DFT results

compound; symmetry; method; result
As3CaRh4; #123; r2SCAN; "minimum rhodium–arsenic bond distance d_min 2.42 Å; minimum calcium–arsenic bond distance d_min 3.17 Å"
MoSi4Ti; #12; r2SCAN; "minimum molybdenum–silicon bond distance d_min 2.61 Å; shortest Si–Si distance 2.61 Å; minimum titanium–silicon bond distance d_min 2.64 Å"
CeKO8S2; #2; r²SCAN+U; "minimum sulfur–oxygen bond distance d_min 1.47 Å; minimum cerium–oxygen bond distance d_min 2.45 Å; minimum potassium–oxygen bond distance d_min 2.69 Å"
AgKSe4Y2; #63; r²SCAN+rVV10; "minimum silver–selenium bond distance d_min 2.58 Å; minimum yttrium–selenium bond distance d_min 2.86 Å; minimum potassium–selenium bond distance d_min 3.15 Å"
potassium hexachlorotungstate(V); #15; r²SCAN+U+rVV10; "minimum tungsten–chlorine bond distance d_min 2.32 Å; minimum potassium–chlorine bond distance d_min 3.37 Å"
MoS4Se4W3; #187; r²SCAN+rVV10; "minimum molybdenum–sulfur bond distance d_min 2.42 Å; minimum tungsten–sulfur bond distance d_min 2.42 Å; minimum tungsten–selenium bond distance d_min 2.52 Å"
Ca2N4NbTa; #10; r2SCAN; "minimum tantalum–nitrogen bond distance d_min 2.16 Å; minimum niobium–nitrogen bond distance d_min 2.19 Å; minimum calcium–nitrogen bond distance d_min 2.41 Å"
C12H10Dy2O16; P-1; r²SCAN+rVV10; "minimum hydrogen–oxygen bond distance d_min 0.97 Å; minimum hydrogen–carbon bond distance d_min 1.09 Å; minimum carbon–oxygen bond distance d_min 1.24 Å; shortest C–C distance 1.39 Å; minimum dysprosium–oxygen bond distance d_min 2.29 Å"
BaVF4; Cmcm; r²SCAN+U; "minimum vanadium–fluorine bond distance d_min 2.03 Å; minimum barium–fluorine bond distance d_min 2.64 Å"
CaO9Ra3Ta2; #164; r2SCAN; "minimum tantalum–oxygen bond distance d_min 1.92 Å; minimum calcium–oxygen bond distance d_min 2.31 Å; minimum radium–oxygen bond distance d_min 2.95 Å"
KH2PO4; Cc; r2SCAN; "minimum hydrogen–oxygen bond distance d_min 1.02 Å; minimum phosphorus–oxygen bond distance d_min 1.51 Å; minimum potassium–oxygen bond distance d_min 2.71 Å"
IrLa2Rh3Sn4; #115; r2SCAN; "minimum rhodium–tin bond distance d_min 2.59 Å; minimum iridium–tin bond distance d_min 2.64 Å; minimum lanthanum–tin bond distance d_min 3.43 Å"